Rh₉Te₁₆ (space group P2/m, no. 10) / r2SCAN+rVV10 / formation energy from the elements -0.45 eV/atom
Co2InGe (space group Fm-3m) / r2SCAN / formation energy from the elements 0.20 eV/atom
CuSi (space group Immm, no. 71) / r2SCAN / formation energy from the elements 0.08 eV/atom
ScSbSe3 (space group R3m) / optB86b-vdW / formation energy from the elements -0.98 eV/atom
L12 Ir₃Zr (space group Pm3̄m, no. 221) / r2SCAN / formation energy from the elements -0.80 eV/atom
zirconium pentatelluride (space group Cmcm, no. 63), spin polarisation off / r2SCAN+D4 / formation energy from the elements -0.58 eV/atom
K7LiCa8Bi8Cl48 (space group P-3), no spin / HSEsol / formation energy from the elements -1.81 eV/atom
AlGa₃N₄ (space group Pm, no. 6) / LDA / formation energy from the elements -1.00 eV/atom